C₃₁H₃₂BrN₃O₃ (P1, triclinic) was studied in r2SCAN+rVV10, where its nearest-neighbour C–H distance equals 1.08 Å, its nearest-neighbour C–O distance equals 1.23 Å, its nearest-neighbour C–N distance equals 1.31 Å, its first-neighbor distance r(C–C) equals 1.36 Å and its nearest-neighbour C–Br distance equals 1.91 Å.